Calculated properties

* InGaSbAs [P3m1]: PBE+D3(BJ) density of electronic states g(E) within roughly 0.2 eV on either side of the Fermi level 0.099 states/eV per atom
* HfSn2 [P6222], -1.2% biaxial strain in the (0001) plane: PBEsol density of electronic states g(E) within roughly 0.2 eV on either side of the Fermi level 0.405 states/eV per atom, avg. in-plane stress (+ = tension) -3.150 GPa
* TaWC2 [Pmm2]: PBEsol density of electronic states g(E) within roughly 0.2 eV on either side of the Fermi level 0.616 states/eV per atom, ⟨v_F⟩ 3.679 10⁵ m/s
* Mo2Re2ZnAl [Cm], +2.4% biaxial strain in the (100) plane: PBEsol density of electronic states g(E) within roughly 0.2 eV on either side of the Fermi level 0.599 states/eV per atom, total energy per atom referenced to zero strain 16.63 meV/atom, avg. in-plane stress (+ = tension) 7.532 GPa
* WMoP2I2 [P-6m2]: LDA density of electronic states g(E) within roughly 0.2 eV on either side of the Fermi level 0.554 states/eV per atom
* B82 Ni2In: LDA (remark: doubtful: the average over energy may be far from the value at the Fermi level itself, and can even change the other way) density of electronic states g(E) within roughly 0.2 eV on either side of the Fermi level 0.690 states/eV per atom
* ZrTaNb2N4 [R-3m]: PBE density of electronic states g(E) within roughly 0.2 eV on either side of the Fermi level 0.395 states/eV per atom
* CrFeNiCu [P4mm]: r²SCAN density of electronic states g(E) within roughly 0.2 eV on either side of the Fermi level 0.814 states/eV per atom, ⟨v_F⟩ 2.749 10⁵ m/s, spin polarization near the Fermi level -10.29 %, maximum site-projected spin moment 2.886 μB
* Hf3Zr2C4N [Cm], -3% biaxial strain parallel to (100), zero out-of-plane strain: PBEsol density of electronic states g(E) within roughly 0.2 eV on either side of the Fermi level 0.164 states/eV per atom, avg. in-plane stress (+ = tension) -21.94 GPa
* PtPdSnSi [Pmc21]: WC density of electronic states g(E) within roughly 0.2 eV on either side of the Fermi level 0.244 states/eV per atom
* Y2CuO4 [I4/mmm], at a pressure of 8 GPa: PBEsol (remark: doubtful) density of electronic states g(E) within roughly 0.2 eV on either side of the Fermi level 0.094 states/eV per atom
* Lu2AuAlSe5 [P3m1]: PBEsol density of electronic states g(E) within roughly 0.2 eV on either side of the Fermi level 0.155 states/eV per atom